Computed values

Formula	Space group	Functional	Result
tetragonal Sc3Ru2Au	P4/mmm	DFT (r2SCAN)	C11 251 GPa; C12 88.8 GPa; C13 88.1 GPa; C33 222 GPa; C44 52.5 GPa; C66 55.6 GPa
trigonal Ba3CoSb2O9	P-3m1	r2SCAN+U	C11 258 GPa; C12 83.1 GPa; C13 74.1 GPa; C33 277 GPa; C44 70.0 GPa; C14 15.0 GPa
monoclinic Mg2Pd4Cu3	C2/m	DFT (r2SCAN)	C46 -4.0 GPa
orthorhombic VRhIrPt	Pmmm	DFT (r2SCAN)	C44 209 GPa; C55 222 GPa; C66 217 GPa
monoclinic La2IrSn3	Cm	DFT (r2SCAN)	C46 -11.3 GPa
MoMnAs2	Pmn21	DFT (r2SCAN)	C11 189 GPa; C12 78.6 GPa; C13 65.7 GPa; C22 196 GPa; C23 90.7 GPa; C33 219 GPa
monoclinic AgSnAsSe3	P21/m	r2SCAN+rVV10	C44 19.8 GPa; C55 12.0 GPa; C66 35.9 GPa; C15 -10.7 GPa; C25 -3.5 GPa; C35 -6.4 GPa
monoclinic BaAu2Ga5	C2/m	DFT (r2SCAN)	C11 115 GPa; C12 50.7 GPa; C13 55.7 GPa; C22 126 GPa; C23 41.3 GPa; C33 83.4 GPa
ericlaxmanite (Cu4O(AsO4)2)	-	DFT (r2SCAN)	C44 24.0 GPa; C55 64.8 GPa; C66 24.7 GPa; C14 0.1 GPa; C15 -18.9 GPa; C16 -0.8 GPa
monoclinic TaP2	C2/m	DFT (r2SCAN)	C11 404 GPa; C12 58.4 GPa; C13 111 GPa; C22 294 GPa; C23 101 GPa; C33 326 GPa
NdIrGe2	Immm	DFT (r2SCAN)	C44 71.5 GPa; C55 46.0 GPa; C66 68.0 GPa
tetragonal TiIr3Al2	P4/mmm	DFT (r2SCAN)	C11 466 GPa; C12 110 GPa; C13 182 GPa; C33 368 GPa; C44 120 GPa; C66 114 GPa
triclinic C8H8BiCl3N4	P-1	r2SCAN+rVV10	C45 0.8 GPa; C46 -2.6 GPa; C56 -1.7 GPa
orthorhombic ScRuRhIn	Pmmm	DFT (r2SCAN)	C44 80.1 GPa; C55 92.4 GPa; C66 77.7 GPa
CsFe2P5O16	Pc	r2SCAN+U	C11 92.8 GPa; C12 30.4 GPa; C13 28.1 GPa; C22 111 GPa; C23 23.8 GPa; C33 105 GPa
Sr2Ti2SbAsOF2	I4mm	DFT (r2SCAN)	C11 153 GPa; C12 76.2 GPa; C13 43.6 GPa; C33 89.5 GPa; C44 46.8 GPa; C66 61.2 GPa